DFT results

PBEsol on HSE06 geometries predicts that the v_{Ga}-Si_{Ga} complex in wurtzite GaN (P6_3mc) (charge +1, spin 3/2, about C1 symmetry, nucleus: Ga with 4 N at 1.93 to 1.94 Å, 1.93 Å from the atom with the most spin) (remark: a state with opposed spins is lower; the ground state is unsure; the isotropic part lacks core polarization) has a gallium-69 contact hyperfine constant of -30.5 MHz and a Ga-69 dipolar hyperfine constant A_dip (A∥ = A_iso + 2A_dip) of -0.76 MHz.
DD-PBE0 on HSE06 geometries gives the v_{Ga} defect in β-Ga2O3 (charge -2, spin 1/2, on the Ga site with 4 O at a mean 1.84 Å, about Cs symmetry, nucleus: Ga with 4 O at 1.82 to 1.87 Å, 3.26 Å from the atom with the most spin, mean of 2 alike) (remark: the state is in doubt; the isotropic part lacks core polarization) a gallium-69 contact hyperfine constant of -3.06 MHz and a Ga-69 dipolar hyperfine constant A_dip (A∥ = A_iso + 2A_dip) of 0.42 MHz.